- hafnium diselenide (HfSe2), atomically thin sheet, two layers, turned 180°, Se over a deeper Se: PBE+D3(BJ) binding energy of the two layers 0.382 J/m²
- InAlGaN2Sb [Cm], 1 + 1 superlattice: revTPSS density of states within about 0.4 eV of the Fermi level 0.179 states/eV per atom
- BiSbSe3, atomically thin sheet, two layers, parallel, Se over Sb: PBE+D4 (remark: doubtful) ionization potential 5.4 eV
- ordered Ga0.5Al0.5As [Pmc21]: PET-OMat-S (machine-learned potential) volume 24 Å³ per atom
- tantalum(IV) sulfide (TaS2), atomically thin sheet, two layers, turned 180°, S over S: PBE+D3(BJ) work function 5.9 eV
- lead(II) bromide (PbBr2), atomically thin sheet, two layers, parallel, Br over a deeper Br: HSE06@PBE calculated smallest direct gap 3.584 eV
- K2TlInO2Se2 [Pmm2], 1 + 1 superlattice: PBE+D3(BJ) energy of formation -0.9 eV per atom
- palladium bromide (PdBr2) [C2/c]: rev-vdW-DF2 energy of formation -0.5 eV per atom [experiment: PdBr2 (monoclinic, P21/c): formation enthalpy -107 kJ/mol]
- Ti4GaSn [P-6m2], 1 + 1 superlattice: DFT (PBEsol) density of states within about 0.4 eV of the Fermi level 0.929 states/eV per atom
- NiRuSi4 [P4/nmm], 2 + 2 superlattice: DFT (PBE) (remark: doubtful: it includes the strain energy of another functional's geometry) energy of formation -0.3 eV per atom
- platinum diselenide (PtSe2), atomically thin sheet, two layers, turned 180°, Se over a deeper Se: PBE+D3(BJ) lattice constant a 3.716 Å, mean distance to the nearest neighbour 2.518 Å, height between the outermost atoms 7.944 Å, spacing of the two layers' centres 5.302 Å
- ScSbTe3, sheet, two layers, turned 180°, Te over Te: PET-MAD-S 1.6+D3(BJ) (machine-learned potential) binding energy of the two layers 0.237 J/m²
- LiAgF [P2/m], 1 + 1 superlattice: AM05 energy of formation -1.5 eV per atom
- ordered Zr0.5Ti0.5Cl4 [P2], 1 + 1 superlattice: MACE-MPA-0+D3(BJ) (machine-learned potential) energy of formation -1.9 eV per atom
- ordered Mo0.5W0.5AlN2 [P3m1], 2 + 2 superlattice: DFT-LDA calculated band gap 0.0 eV
- indium monoselenide (InSe), atomically thin sheet, two layers, parallel, Se over a hollow: PBE+D3 calculated smallest direct gap 1.067 eV
- Nb6IrAu [Pm-3], 1 + 1 superlattice: DFT-LDA calculated band gap 0.0 eV
- GaCBr, atomically thin sheet, two layers, parallel, Br over C: r2SCAN+D3(BJ) work function 5.7 eV
- PdAuCu2Sn4 [P2/m], 1 + 1 superlattice: DFT (PBE) mean distance from Au to its 8 nearest neighbours 2.829 Å, mean distance from Pd to its 8 nearest neighbours 2.783 Å
- Cd2PCl [P3m1]: PBEsol0 calculated band gap 0.0 eV
- NiAgCu2 [P4/mmm]: DFT-LDA (remark: doubtful) density of states within about 0.4 eV of the Fermi level 0.566 states/eV per atom
- TaZrNbN3 [P3m1]: r2SCAN meta-GGA energy of formation -1.4 eV per atom
- NbWMo6 [Pmmm], 2 + 2 superlattice: optB88-vdW energy of formation 0.0 eV per atom
- tin(IV) sulfide (SnS2), atomically thin sheet, two layers, parallel, S over Sn: PBE+D3(BJ) ionization potential 6.7 eV
- VGeSe4 [P-3m1], 2 + 2 superlattice: PBE+D3(BJ) (remark: doubtful: the average over energy may be far from the value at the Fermi level itself, and can even change the other way) density of states within about 0.4 eV of the Fermi level 0.507 states/eV per atom
- MnFeCoNi [Pmmn], 1 + 1 superlattice: r2SCAN meta-GGA density of states within about 0.4 eV of the Fermi level 0.757 states/eV per atom, spin polarisation near the Fermi level -58.67 %, largest spin moment on one atom 3.395 μB
- GeSe, sheet, two layers, turned 180°, Ge over a hollow: HSE06@PBE (remark: doubtful) electron affinity 4.2 eV
- ZrTaW [Imma]: PET-OMAD-S (machine-learned potential) volume 19 Å³ per atom
- tungsten disulphide (WS2) [P63/mmc]: PBE+D3(BJ) mean electron mass 0.50 electron masses
- Al3Au [I4/mmm]: DFT (PBEsol) energy of formation -0.1 eV per atom
- gallium(II) selenide (GaSe), atomically thin sheet, two layers, parallel, Se over Se: LAK ionization potential 5.9 eV
- ordered HfSn0.5Si0.5O4 [P-1], 1 + 1 superlattice: PBE0@PBE calculated band gap 5.3 eV